DFT results

ordered Ta0.5Nb0.5WSe4 (P3m1), neutral vacant tungsten site (site 1 of 2), cell size N_atoms = 36 | r2SCAN+rVV10 | density of states N(E) averaged over approximately E_F ± 0.4 eV: 0.582 states/eV per atom
NbVMo3 (C2/c), titanium-on-molybdenum substitution (next to 7 Mo, 6 Nb and 1 V), substituted fraction x = 1/18 | PBEsol | density of states N(E) averaged over approximately E_F ± 0.4 eV: 0.705 states/eV per atom
MnFe3Ni4 (P2/m) | BEEF-vdW | density of states N(E) averaged over approximately E_F ± 0.4 eV: 0.980 states/eV per atom | electron spin polarization in an energy window around E_F: -5.10 % | largest single-site spin moment (m_max): 2.572 μB
ordered SbGaS0.5Te1.5Se (Cm) | r2SCAN+D3(BJ) | density of states N(E) averaged over approximately E_F ± 0.4 eV: 0.151 states/eV per atom
Ti4WRu3 (P4/mmm), tantalum-on-titanium substitution (8-fold site), substituted fraction x = 1/16 | r2SCAN | density of states N(E) averaged over approximately E_F ± 0.4 eV: 0.502 states/eV per atom
Zr2Fe2In (P4/mbm), hafnium-on-zirconium substitution, substituted fraction x = 1/12 | HISS (remark: doubtful: the cells may be in different spin or electronic states, so their differences needn't come from the stated change) | density of states N(E) averaged over approximately E_F ± 0.4 eV: 0.418 states/eV per atom | electron spin polarization in an energy window around E_F: 11.86 % | cell spin magnetic moment: 25.55 μB | largest single-site spin moment (m_max): 3.149 μB
Nb12MoAl3 (Pmmm), neutral vacant niobium site (site 1 of 5), cell size N_atoms = 32 | r2SCAN | density of states N(E) averaged over approximately E_F ± 0.4 eV: 0.989 states/eV per atom
CoNiCuAl3 (P4mm), Au substituting for Ni, 1 in 4 | r2SCAN+rVV10 | density of states N(E) averaged over approximately E_F ± 0.4 eV: 0.261 states/eV per atom | electron spin polarization in an energy window around E_F: 11.15 % | cell spin magnetic moment: 2.354 μB | largest single-site spin moment (m_max): 0.844 μB